Simulation summary

| Crystal | System | Functional | Silicon–carbon distance for the bond that the reaction forms [angstrom] | Mayer bond index of the Si-C bond that the reaction creates |
|---|---|---|---|---|
| product complex of the gas-phase reaction CoCp(CO)2 + SiH(OSiH3)3 → CoH(CO)2 + Si(OSiH3)3(cyclo[CHCHCHCHCH]) | singlet; second reactant: a molecular model of a hydride; surface modeled: silica | ωB97X-D3(BJ) | 1.87 | 1.03 |